Simulation summary

[rev-vdW-DF2//r2SCAN+rVV10] clean Nb(110) surface after uptake of 1.1 O atoms/nm², reaction O(g) → O(surface), 0.92 nm² cell (remark: r2SCAN+rVV10 missed its lab check): mean reaction energy (from zero up to this coverage) = -7.96 eV
[DFT (r2SCAN)] amorphous phase of In-Ga-Zn-O with 3:1:1 cation stoichiometry, O atom (bonded to 2 In and 2 Ga; to 2 In and 1 Ga without the defect; 3.81 Å from the defect) at interstitial H (charge -1; as a hydroxyl; nearest metals In at 2.4 Å, In at 2.7 Å, In at 2.7 Å, In at 3.0 Å and Ga at 3.2 Å) (remark: not checked against measurements; a learned potential made the glass; the structure isn't a minimum in HSE06; it may ionize in a larger cell; metals trap two of the electrons, and in HSE06 such forms are almost never as stable as charge +1; without the cell's charged background, about 0.2 eV higher per unit of positive charge; with the core hole its sign may differ): initial-state O 1s binding-energy shift (relative to its element's mean in the defect-free film) = -0.16 eV, initial-state O 1s binding-energy shift (relative to the same atom without the defect) = 0.18 eV
[rev-vdW-DF2 on r2SCAN+rVV10 geometries] amorphous ZnSnO3, reaction Zn-O + H2 → Zn-H + H-O of one molecule with one Zn-O bond, at one 2 Å bond picked for a low transition state, with the attacked Zn bonded to 4 O, and the leaving O to 1 Zn and 2 Sn at angles of 102° and 117° to the bond (remark: barely checked against measurements; a learned potential made the glass; other bonds change too; probably about 0.2 eV too low, to judge by coupled cluster on molecules; the search is unsure in glasses with a metal; reducing the cations instead may be far more favourable): transition-state energy (relative to the free gas and the empty glass) = 0.98 eV, activation barrier (from the molecule's lowest state beside the bond) = 0.24 eV
[G0W0@ωB97X-D3(BJ)//ωB97X-D3(BJ)] gaseous MoOFCl, name: chlorofluorooxomolybdenum (remark: not checked against measurements): binding energy of occupied level 1 (counted from the highest, with levels of like energy grouped) = 9.8 eV, binding energy of occupied level 2 (counted from the highest, with levels of like energy grouped) = 10.2 eV, binding energy of occupied level 3 (counted from the highest, with levels of like energy grouped) = 12.2 eV, binding energy of occupied level 4 (counted from the highest, with levels of like energy grouped) = 12.3 eV, binding energy of occupied level 5 (counted from the highest, with levels of like energy grouped) = 12.9 eV, binding energy of occupied level 6 (counted from the highest, with levels of like energy grouped) = 13.1 eV
[ωB97X-D3(BJ)] gaseous Mg(NEtMe)2⁺, doublet, cation of: bis(ethylmethylamido)magnesium: zero-point energy = 5.966 eV
[r2SCAN+rVV10] one molybdenum atom adsorbed on a 1T-phase SnS₂ monolayer (remark: this method missed its lab check on barriers; assumes that the spin changes freely along the path): hopping diffusion barrier in the easiest direction = 1.602 eV
[r2SCAN ΔSCF] 4H-SiC (P6₃mc), Be(Si)–S(C) complex, 4H polytype, charge 0, on the C site with 4 Si at 1.89 Å and the Si site with 4 C at 1.89 to 1.90 Å, atom: S with 1 Be at 2.12 Å and 3 Si at 2.16 to 2.17 Å, part of the defect (remark: such values missed their lab check, which had only other elements): core-level S 2p binding-energy shift (relative to S on C's site at charge +2) = -1.34 eV, initial-state part of the S 2p shift (relative to S on C's site at charge +2) = -1.39 eV, final-state (screening) part of the S 2p shift (relative to S on C's site at charge +2) = 0.05 eV
[rev-vdW-DF2] surface reaction CH₃CH₂O_ads → CH₃CHO_ads + H_ads on single-crystal Ni(111) (remark: this method missed its lab check): activation barrier from the adsorbed reactant = 0.86 eV
[TASK] W at the Hf site near the interface of a-HfO₂ on ML WS₂, 2.2 Å into the amorphous HfO2 from interface 1, at a site bonded to 7 O (remark: one site in one model; one charge is only metastable; the defect moves or rebonds away from this site; not converged with the cell's size; its depth differs with its charge; the same calculation in HSE06 missed its lab check): transition level above valence band of monolayer WS2 (+1/0) = 1.82 eV, transition level above valence band of monolayer WS2 (+1/-1) = 1.80 eV
[hybrid DFT (HSE06)] tetragonal SrTiO₃ (I4/mcm), Al(Ti)–F(O) complex, charge +1, spin 1/2, on the O site with 4 Sr and 2 Ti at a mean 2.49 Å, about C1 symmetry, nucleus: Sr with 11 O at 2.68 to 2.82 Å and 1 F at 2.94 Å, 2.72 Å from the atom with the most spin (remark: some of the distortion may be the host's own; the isotropic part lacks core polarization): isotropic ⁸⁷Sr hyperfine coupling a = 5.53 MHz, axial ⁸⁷Sr hyperfine coupling b (A∥ = a + 2b) = 0.37 MHz
[r2SCAN+rVV10] Sc/V co-doped orthorhombic Pbcn HfO₂ with 3.12% Sc and 3.12% V on the cation sites, stress-free, one quasi-random Hf30ScVO64 cell: effective coordination number of O = 2.9, mean bond length of O = 2.065 Å
[TASK on r2SCAN geometries] GaN (space group P6_3mc) doped with 6.1×10²⁰ cm⁻³ of Pb replacing 1.39% of the Ga atoms, periodic array of neutral dopants, at the undoped r2SCAN lattice, no spin-orbit coupling (remark: not checked against measurements): shift of the valence band edge on doping (aligned at the host's cores) = 0.001 eV, spectral weight kept by the valence band edge = 98 %, share of the valence band edge on Pb = 0.3 %, spin splitting of the valence band edge (minority minus majority) = 0.024 eV